Calculated properties

According to DFT-r2SCAN, La2Au5Al3 in Ibam has an average Bader volume per La atom of 22.1 Å³, an average Bader volume per Au atom of 28.3 Å³ and an average Bader volume per Al atom of 8.7 Å³.
At the DFT-r2SCAN level, Sc2CuSi in P21/m, no. 11 shows a calculated E_gap of 0.0 eV.
At the r²SCAN+rVV10 level, Sc3Se4 in R-3m, no. 166 shows a ħω_p (intraband, unscreened) of 2.45 eV, a lowest of the three principal unscreened plasma energies of 0.70 eV, a lowest plasmon energy of 18.26 eV, an interband threshold energy Eib of 0.53 eV, a solar absorptivity of the opaque material of 70 % and a luminous transmittance T_lum for a 10 nm thin film of 61 %.
According to r²SCAN+rVV10, Sc2S3 in P-3m1, no. 164 has a me* in the ab plane of 0.68 m₀ and an electron effective mass me* along the c direction of 0.72 m₀.